DFT results

compound & space group & system & method & result \\
\hline
AgI4 & P1 & - & r2SCAN+rVV10 shifted to the HSE06 gap & long-wavelength limit of the optical refractive index n_∞ 2.77; electronic contribution to the dielectric constant 7.65; refractive index at a wavelength of 589 nm 3.78; long-wavelength refractive-index anisotropy 1.340; optical anisotropy Δn (589 nm) 2.620; threshold energy for direct absorption of 1 per micrometer 1.98 eV \\
Hf6ON2 & P-31m & - & r2SCAN & Fermi-level DOS including spin-orbit effects 0.63 per eV per atom; SOC-corrected cohesive energy 6.91 eV atom⁻¹ \\
Y3Mg3AgGa2 & P-62m & - & r2SCAN & optical absorption per unit volume of a small spherical particle in water between 400 and 700 nm 19 μm²/μm³; optical absorption per unit volume of a small spherical particle in water between 700 and 1350 nm 5.6 μm²/μm³ \\
Na3FeSiO4(CO3) & P21/m & - & r2SCAN+U & total magnetic moment per atom 0.00 Bohr magnetons per atom \\
C4H9B5La2O15 & Cc & - & r2SCAN+rVV10 & theoretical electronic band gap 5.14 eV \\
LaAg2Al & P6_3/mmc & - & r2SCAN & ε_2^inter(3 eV) 7.0; ε_2^inter(5 eV) 7.4 \\
Mg2ZnGa9 & P4/mmm & - & r2SCAN & average Mg Bader charge 1.58 e; average Zn Bader charge 0.12 e; average Ga Bader charge -0.36 e \\
RhPtSn & P6_3/mmc & - & r2SCAN & unscreened plasma energy of the conduction electrons 4.50 eV; lowest of the three principal unscreened plasma energies 3.05 eV; lowest bulk plasmon energy 19.37 eV; LSPR quality factor −ε′/ε″ (λ = 633 nm) 0.07; percentage of solar radiation absorbed by an opaque slab 43 %; visible light transmittance of a 10 nm film 31 % \\
Ba2CePaN4 & P2/m & - & r2SCAN & Fermi-level DOS including spin-orbit effects 0.48 per eV per atom \\
LaMgSn6 & P4/mmm & - & r2SCAN & Re(ε) at 633 nm -18; imaginary part of the dielectric constant at a wavelength of 633 nm 27 \\
C10H8N2S2 & P2_1/c & - & r2SCAN+rVV10 & heat of formation -0.01 eV atom⁻¹ \\
RhCuGa2 & Cmme & - & r2SCAN & n(Ga 4p) per atom summed over filled states 2.2; centre of gravity of the occupied Ga 4p states with respect to the Fermi energy -4.85 eV \\
Tl2Ba2PbCu2O8 & I4/mmm & - & HSE06 & theoretical smallest direct gap 1.43 eV; theoretical band gap with SOC 1.16 eV \\
TaNbNiPd & P4mm & - & r2SCAN & nearest-neighbour Ta–Ni distance 2.57 angstrom; nearest-neighbour Nb–Pd distance 2.71 angstrom; nearest-neighbour Ta–Pd distance 2.71 angstrom \\
Tl3Pr2DyTe6 & C2/m & - & r2SCAN+rVV10 & splitting of the top two valence bands 0.89 eV \\
V3Rh2Ir3 & Immm & 193Ir Mössbauer resonance & r2SCAN & average isomer shift relative to Ir metal 1.22 mm/s \\